Computed values

U<sub>2</sub>PaK<sub>2</sub>Se<sub>6</sub> (C2/m)
functional: r2SCAN+rVV10
b-axis electron effective mass: 0.60 m_e
effective electron mass at 4° to the a direction: 0.66 m_e
m<sub>e</sub>* at 4° from the ab-plane normal: 1.2 m_e

BaCuSe<sub>2</sub>O<sub>8</sub> (P-1)
functional: r²SCAN
effective electron mass at 10° to the a direction: 21 m_e